First-principles data

| formula | space group | case | theory | remark | surface energy σ [J m-2] |
|---|---|---|---|---|---|
| Zr2S3 | C2/m | (010) surface, 21.4 Å film | HSE06 | doubtful: it includes the strain energy of another functional's geometry | 0.66 |
| orthorhombic CsRb4I5 | Immm | (001) face, 13.0-Å-thick slab | PET-OMat-S (machine-learned potential) | - | 0.14 |
| tetragonal TaAsO5 | P4/n | (100) face, 6.6-Å-thick slab | SevenNet-l3i5+D3(BJ) (machine-learned potential) | - | 1.06 |
| tetragonal Zn2In3 | P4/mbm | (100) face, 10.8-Å-thick slab | HSE06 | doubtful: it includes the strain energy of another functional's geometry | 0.52 |
| tetragonal Pb3Sn2SeTe4 | I4/mmm | (110) face, 12.6-Å-thick slab | r2SCAN | - | 0.16 |
| tetragonal Zr2TaSi2 | P4/mbm | (100) face, 13.7-Å-thick slab | HSE06 | doubtful: it includes the strain energy of another functional's geometry | 2.83 |
| LiBaBi | P63/mmc | (11-20) surface, 5.0 Å film | SevenNet-0 (machine-learned potential) | - | 0.44 |
| tetragonal Co3Pt4Cu | P4/mmm | (110) face, 9.5-Å-thick slab | r2SCAN | - | 2.11 |
| monoclinic Ba3Au4Cu2 | C2/m | (001) face, 8.7-Å-thick slab | SOGGA | doubtful: it includes the strain energy of another functional's geometry | 0.56 |
| hexagonal Nb2IrAl3 | P63/mmc | (10-10) face, 4.5-Å-thick slab | CHGNet 0.3.0 (machine-learned potential) | - | 1.12 |
| tetragonal In4GaP5 | I-4 | (100) face, 13.7-Å-thick slab | optB88-vdW | doubtful: it includes the strain energy of another functional's geometry | 0.96 |
| SrMg2Zn2In2 | R-3m | (11-20) surface, 9.2 Å film | PBEsol | - | 0.78 |